Simulation summary

At the ωB97M-V//PBE0-D3(BJ) level, the gas-phase reaction HfEt4 + NH3 → HfEt3(NH2) + C2H6 (remark: not checked against measurements) shows a molar enthalpy of reaction, Δ_rH_m, at 298 K of -126.4 kJ/mol, a G(products) − G(reactants) at 298 K and 1 bar of -129 kJ/mol, a G(products) − G(reactants) at 500 K and 1 bar of -132 kJ/mol and a G(products) − G(reactants) at 700 K and 1 bar of -136 kJ/mol. According to optB88-vdW//PBE0-D3(BJ), the gas-phase reaction Al(CH3CH(CH2)CH3)Br2 → AlBr2 + CH3CH(CH2)CH3 (remark: not checked against measurements) has a 298 K enthalpy of reaction of 302.6 kJ/mol.